According to HSE12s+SOC, the (100) ScAsTe surface (P4/nmm, tetragonal) (9.7-Å-thick slab) (remark: doubtful: this k-mesh is coarse for a metal) has a vacuum work function of 4.84 eV.

At the SCAN+rVV10 level, the (110) AuInSn surface (F-43m, cubic) (11.7-Å-thick slab) shows a vacuum work function of 4.49 eV.

According to r²SCAN+D3(BJ)-ATM, Sn(Al) (site 2 of 8) in Zr3NbAl12 (P4mm, tetragonal) (substitution level 1/24) has an average DOS within approximately ±0.4 eV of the Fermi level of 0.305 states/eV per atom.

According to HSE06, As(Si) (site 1 of 2) in PdSi3P4 (I-42m, tetragonal) (substitution level 1/12) has a substitution energy of 2.08 eV.